| Compound | Symmetry | System | Functional | Remark | Result |
|---|---|---|---|---|---|
| HfZrPd2Cu2Al2 | #115 | - | DFT-PBEsol | - | electronic DOS in a window of about ±0.2 eV centered on the Fermi energy 0.411 states/eV per atom; Hill-averaged shear modulus GH 36.96 GPa; VRH-averaged elastic modulus E 102.8 GPa; elastic stiffness c11 218.6 GPa; elastic stiffness c12 107.6 GPa; elastic stiffness c13 143.9 GPa |
| TiPtSTe3 | Pm | - | DFT (LDA) | - | electronic DOS in a window of about ±0.2 eV centered on the Fermi energy 0.216 states/eV per atom |
| Rh2InSn3 | #42 | - | BEEF-vdW | - | electronic DOS in a window of about ±0.2 eV centered on the Fermi energy 0.491 states/eV per atom |
| Ag5AuIn2 | #139 | - | DFT (r2SCAN) | - | electronic DOS in a window of about ±0.2 eV centered on the Fermi energy 0.294 states/eV per atom |
| NiAs-type VS | - | - | hybrid DFT (HSE06) | - | electronic DOS in a window of about ±0.2 eV centered on the Fermi energy 0.597 states/eV per atom; mean Fermi velocity ⟨vF⟩ 4.477 10⁵ m/s |
| In3TePS | #156 | - | DFT (r2SCAN) | doubtful | electronic DOS in a window of about ±0.2 eV centered on the Fermi energy 0.277 states/eV per atom |
| Zr2TiPtSi4 | #6 | - | DFT (LDA) | doubtful: the average over energy may be far from the value at the Fermi level itself, and can even change the other way | electronic DOS in a window of about ±0.2 eV centered on the Fermi energy 0.434 states/eV per atom |
| AuCu5Al2 | I4/mmm | - | hybrid DFT (HSE06) | - | electronic DOS in a window of about ±0.2 eV centered on the Fermi energy 0.254 states/eV per atom |
| In4NAs3 | #160 | - | optB88-vdW | - | electronic DOS in a window of about ±0.2 eV centered on the Fermi energy 0.113 states/eV per atom |
| YScGe2 | #38 | - | AM05 | - | electronic DOS in a window of about ±0.2 eV centered on the Fermi energy 0.507 states/eV per atom; mean Fermi velocity ⟨vF⟩ 4.514 10⁵ m/s |
| CuAgSn2N2O2 | #6 | on the lattice of CuAgGe2N2O2 | DFT (r2SCAN) | - | electronic DOS in a window of about ±0.2 eV centered on the Fermi energy 0.060 states/eV per atom |
| ScCu2 | #191 | - | hybrid DFT (HSE06) | - | electronic DOS in a window of about ±0.2 eV centered on the Fermi energy 0.528 states/eV per atom; mean Fermi velocity ⟨vF⟩ 5.772 10⁵ m/s |
| Zr2N | #136 | - | DFT (r2SCAN) | - | electronic DOS in a window of about ±0.2 eV centered on the Fermi energy 0.435 states/eV per atom |
| Mg2La2Pd | I4/mmm | +3% biaxial strain in the (001) plane | DFT-PBEsol | doubtful | electronic DOS in a window of about ±0.2 eV centered on the Fermi energy 0.895 states/eV per atom |
| Zr2PdBi3 | #115 | on the lattice of Zr2PdSb3 | r2SCAN+SOC | - | electronic DOS in a window of about ±0.2 eV centered on the Fermi energy 0.511 states/eV per atom |
| HfZrGe2As2 | #99 | - | vdW-DF-cx | doubtful | electronic DOS in a window of about ±0.2 eV centered on the Fermi energy 0.366 states/eV per atom |